formula & case & theory & remark & desorption energy of the etch product [eV] \\
\hline
α-AlF3(01-12) with one added AlF3 unit & reaction Al(CH3COO)2* + F* → AlF(CH3COO)2(g) at the added Al atom (originally bonded to 5 F), 1.92 nm² cell & HSE06-D3(BJ)//r²SCAN+rVV10 & not checked against measurements & 4.13 \\